Calculated properties

Task: estimate the GGA-PBEsol result for the Σ99 (771)[1-10] symmetric tilt grain boundary in fcc Cu (pulled along its normal at 0 K with the lateral lattice held, 66-site bicrystal 2.5 Å across at its narrowest with boundaries 12 Å apart) (remark: not checked against measurements; a lower structure of the boundary exists; the boundary gave way in part first, so it may depend much on the loading steps; too small to tell from the scatter between runs).
Answer: change in ideal tensile strength relative to the perfect crystal pulled the same way in its primitive cell -0.5 %